Simulation summary

compound	system	method	remark	core-level Co 2p3/2 binding energy (from the Fermi level, calibrated to one measured line) [eV]
adsorbate-free Co(0001)	surface Co atom (bonded to 9 Co, and to B of the adsorbate; level with the adsorbate-free surface's top heavy atom) beside the adsorbed product of the step B2H6 → H* + B2H5* (B2H6 dissociates at its B-H bond), 1.19 nm⁻² coverage	r²SCAN ΔSCF on r²SCAN+rVV10 geometries	its lab check passed, but had no case like this; its calibration, in a metal, may not carry over; the product may have lower forms; about the mean of a spin-split line	778.36